Calculations on EuZn7Ni8(CN)32 [C2, monoclinic] with r²SCAN yield a calculated density of 2.31 g/cm^3, a signed distance to the hull of all other phases (positive above) of 250 meV per atom and an energy of cohesion of 5.44 eV/atom. Calculations on Ti3Si2 [P4/mbm, tetragonal] with r²SCAN yield a calculated density of 4.38 g/cm^3, a signed distance to the hull of all other phases (positive above) of 13 meV per atom, an energy of cohesion of 5.47 eV/atom and a N(EF) of 0.75 per eV per atom. Experimentally, CuGeO3 (Pmma) has a density of 5.1 g/cm³ (300 K). Calculations on CuGeO3 [P-1, triclinic] with r2SCAN+U+rVV10 yield a calculated density of 5.68 g/cm^3 and a signed distance to the hull of all other phases (positive above) of 132 meV per atom. In experiments on SrO2 (I4/mmm), the density is 4.78 g/cm³. Calculations on SrO2 [C2/c] with r²SCAN yield a calculated density of 4.42 g/cm^3 and an energy of cohesion of 4.58 eV/atom.